MgS (magnesium sulphide) (#160) by G0W0+BSE => refractive index at 589 nm with excitons 2.069; vs lab value: MgS (Fm-3m): refractive index 2.268 (at 589 nm, 298 K)
LiZnH3 (R-3c) by r2SCAN meta-GGA (remark: doubtful: two programs disagree under PBEsol) => static dielectric constant 11
NaVCl6 (R-3) by PET-OMAD-S (machine-learned potential) => elastic constant C44 6.17 GPa, Poisson's ratio (Hill average) 0.286, longitudinal speed of sound in a polycrystal 2.154 km/s, transverse speed of sound in a polycrystal 1.179 km/s, elastic Debye temperature 133.3 K
CsIrSe2 (P63/mmc) by HSE06 hybrid DFT => bulk modulus 62 GPa
BaSrPt2Ga2Sn4 (#38) by HSE06 hybrid DFT => density of states within about 0.4 eV of the Fermi level 0.293 states/eV per atom, shear modulus (Hill average) 31.09 GPa, Young's modulus (Hill average) 80.89 GPa, highest zone-centre vibration of the computed cell 203.7 cm⁻¹, energy of mixing from BaPtGaSn2 and SrPtGaSn2 in the I4mm structure 1.202 meV/atom, Poisson's ratio (Hill average) 0.301
Mg2AuGa3 (#25) by HSE06 hybrid DFT (remark: doubtful: the k-mesh, or the interpolation on it, may be too coarse) => density of states within about 0.2 eV of the Fermi level 0.222 states/eV per atom
Ta2O5 (tantalum(V) oxide) (#12), ε_biax = +2% in the (100) plane by r2SCAN meta-GGA => static dielectric constant 16; vs lab value: unstrained Ta2O5 (phase not stated): static permittivity 26
MgZn4Se3Te2 (#8), ε_biax = +2% in the (001) plane by DFT (PBEsol) (remark: doubtful) => mean electronic relative permittivity 7.544, long-wavelength refractive index (mean over directions) 2.747
MoIr2 (#63) by MACE-MPA-0 (machine-learned potential) (remark: without LO-TO splitting) => highest zone-center phonon 201 cm⁻¹
CdPbF6 (#148), ε_biax = +3% in the (0001) plane by r2SCAN meta-GGA => volume 16 Å³ per atom
K2AuCuS2 (#12), in the K2AuCuSe2 lattice by r2SCAN+D4 => mean electronic relative permittivity 4.302, long-wavelength refractive index (mean over directions) 2.074
ZnGeP2 (ZGP) (#115), ε_biax = +1% in the (001) plane by WC (remark: doubtful: the gap is so narrow that the bands may be crossed or inverted) => computed smallest direct gap 0.188 eV; vs lab value: unstrained ZnGeP2 (I-42d): smallest direct gap 2.39 eV (300 K, reflectance spectra)
weberite-type La3TaO7 (Cmcm) by PET-OMat-S (machine-learned potential) => volume 15 Å³ per atom
Al4P3As (P-4m2) by rSCAN => hole mass (harmonic mean over directions) 0.361 m_e
Zn2SnSe4 (#121) by r2SCAN meta-GGA => computed band gap 1.5 eV
KRbMg2As2 (#99) by r2SCAN meta-GGA => lowest optical phonon at the zone centre (negative if imaginary) 78.96 cm⁻¹, mean lattice thermal conductivity at 300 K 3.049 W/(m K), lattice thermal conductivity across the c axis at 300 K 4.070 W/(m K), lattice thermal conductivity along the c axis at 300 K 1.006 W/(m K), mean lattice thermal conductivity at 300 K with a single isotope of each element 3.103 W/(m K)